Q: What does PBEsol on HSE06 geometries give for a technetium-on-gallium substitution in InGaZnO4 (space group P2/m) (Ga/Zn order: rows, defect charge: +2, spin S: 1, approx. point group: Cs)?
A: The net unpaired spin on all gallium atoms combined is 0.01 electrons, the net unpaired spin on all indium atoms combined is 0.02 electrons, the net unpaired spin on all oxygen atoms combined is 0.61 electrons, the net unpaired spin on all technetium atoms combined is 1.34 electrons and the net unpaired spin on all zinc atoms combined is 0.02 electrons.

Task: estimate the DFT-HSE06 result for a manganese-on-gallium substitution in wurtzite GaN (charge q = +2, electron spin 1, symmetry ≈ C_3v).
Answer: net unpaired spin on all gallium atoms combined 0.10 electrons, net unpaired spin on all manganese atoms combined 2.26 electrons and net unpaired spin on all nitrogen atoms combined -0.36 electrons

Q: What does DFT-HSE06 give for a vacancy of Ga in zinc-blende GaP (space group F-43m) (charge -2, spin 1/2, about C3v symmetry)?
A: The net unpaired spin on all gallium atoms combined is 0.08 electrons and the net unpaired spin on all phosphorus atoms combined is 0.92 electrons.

Q: What does PBEsol on HSE06 geometries give for a vacancy of Ga in beta-Ga2O3 (space group C2/m) (charge 0, spin 1/2, on the Ga site with 4 O at a mean 1.84 Å, about C1 symmetry) (remark: this charge is never the stable one)?
A: The net unpaired spin on all gallium atoms combined is 0.00 electrons and the net unpaired spin on all oxygen atoms combined is 1.00 electrons.